DFT results

Task: estimate the r²SCAN+D3(BJ) result for BiSb$_3$S$_4$F$_4$ (Pm) (remark: doubtful: the cell and its end members may not have kept one structure).
Answer: ΔE$_{mix}$ vs. Pnma BiSF and Pnma SbSF 3.559 meV per atom